Calculated properties

Within HSE06 on r²SCAN geometries, V_N at the c-screw threading dislocation along [0001] in GaN (gallium(III) nitride) (space group P63mc) ([0001] Burgers vector, [0001] line, energetically preferred core among those found, defect–defect distance along the line 10.4 Å) (remark: the same calculation in r2SCAN missed its lab check in Si) is found to have a binding energy to the dislocation (positive = attractive) at a Fermi level 1.36 eV above the VBM of 2.91 eV and a binding energy to the dislocation (positive = attractive) at a Fermi level 3.07 eV above the VBM of 4.68 eV. the reaction Ti(CH3CH(CH3)O)3* → Ti(CH3CH(CH3)O)2* + CH3CH(CH3)O* on Si-terminated C49-TiSi2(021) (axes a < c < b) was studied in r²SCAN+rVV10//rev-vdW-DF2 (remark: this method puts whole depositions too far uphill; the surface itself rearranges), where its ΔE_rxn (species adsorbed separately) equals -0.56 eV. Within optB88-vdW//rev-vdW-DF2, SiH4 coadsorbed with acac on Ru(0001) (acac preadsorbed at 2.5 nm⁻²) (1.59 nm² cell, acac: acetylacetonate) (remark: the same calculation in rev-vdW-DF2 missed its lab check on clean surfaces; an adsorbed state may be short-lived; only a state on top of the layer, and a chemisorbed one may have been missed; it may split as it lands) is found to have an adsorption energy, with more negative values meaning stronger binding of -0.32 eV. CHC-covered W(110) (surface cell area 1.14 nm²) was studied in r²SCAN+rVV10//rev-vdW-DF2, where its adsorbate formation energy averaged over the layer, 0.9 nm⁻², with chemical potentials set by CH4(g) and H2(g) equals 0.68 eV, its adsorbate formation energy averaged over the layer, 1.8 nm⁻², with chemical potentials set by CH4(g) and H2(g) equals 0.67 eV, its adsorbate formation energy averaged over the layer, 2.6 nm⁻², with chemical potentials set by CH4(g) and H2(g) equals 0.66 eV, its adsorbate formation energy averaged over the layer, 3.5 nm⁻², with chemical potentials set by CH4(g) and H2(g) equals 0.67 eV, its adsorbate formation energy averaged over the layer, 4.4 nm⁻², with chemical potentials set by CH4(g) and H2(g) equals 0.84 eV and its adsorbate formation energy averaged over the layer, 5.3 nm⁻², with chemical potentials set by CH4(g) and H2(g) equals 0.97 eV. the gas-phase reaction SnH3(iBu) → SnH4 + Me2C=CH2 was studied in transition-state theory on ωB97M-V//PBE0-D3(BJ) (remark: not checked against measurements), where its log10 of the high-pressure-limit rate constant in s⁻¹ at 200 °C equals -21.7, its log10 of the high-pressure-limit rate constant in s⁻¹ at 300 °C equals -15.6 and its log10 of the high-pressure-limit rate constant in s⁻¹ at 400 °C equals -11.3. atomic H adsorbed on α-cristobalite SiO2(101) with 4.9 Si-H per nm² (adsorbate loading of 0.61 per nm²) was studied in HSE06-D3//r²SCAN+rVV10 (remark: not checked against measurements; at best metastable, as a reacted form is lower in r2SCAN+rVV10), where its Ead (negative values indicate attraction to the surface) equals -0.04 eV and its adsorption energy with respect to 1/2 H2(g) equals 2.23 eV. Interstitial B in Ni (space group Fm-3m) (in the lowest form on its migration path) was studied in RPBE (remark: this method missed its lab check), where its isotropic elastic dipole (positive for lattice expansion) equals 9.5 eV. Within r²SCAN+rVV10, HfCp(NMe2)3 adsorbed on fluorinated monoclinic ZrO2(-111), with 18.0 F per nm² (coverage 0.75 per nm², intact) (remark: not checked against measurements; the surface is metastable, as it has a lower form; a bond of the surface opens) is found to have an Ead (negative values indicate attraction to the surface) of -1.75 eV.